Simulation summary

| formula | space group | functional | result |
|---|---|---|---|
| GdRuB2 | Pnma, no. 62 | r2SCAN | elastic constant C11 310 GPa; elastic constant C12 86.6 GPa; elastic constant C13 121 GPa; elastic constant C22 361 GPa; elastic constant C23 128 GPa; elastic constant C33 304 GPa |
| CaSnS3 | R-3 | r2SCAN | average Bader volume per Ca atom 13.7 Å³; average Bader volume per Sn atom 14.9 Å³; average Bader volume per S atom 30.5 Å³ |
| LaPdSb | P63/mmc, no. 194 | r2SCAN+rVV10 | α_s (opaque sample) 52 %; fraction of daylight transmitted by a 10-nm-thick film 31 %; width of the energy range where the principal components of Re ε differ in sign 0.00 eV; mean imaginary dielectric constant ε₂ due to interband transitions at wavelengths of 800 to 2500 nm 11 |
| Ba6Pd2Zn | P-31m | r2SCAN | logarithmic volume derivative of the magnetic moment 0.54; bulk modulus 16.1 GPa |